First-principles data

At the GGA-PBEsol level, scandium niobate (100) (Pmn2$_{1}$) (6.8 Å film) shows a valence band maximum below the vacuum level of 6.13 eV.